| formula | symmetry | case | functional | H–S bond length at the defect [angstrom] |
|---|---|---|---|---|
| 2H-MoS$_{2}$ | P6$_{3}$/mmc, No. 194 | Se–H defect pair (Se$_{\mathrm{S}}$–H$_{\mathrm{i}}$), 2H polytype, at the measured lattice, charge +1, C3v symmetry | GGA-PBEsol | 1.388 |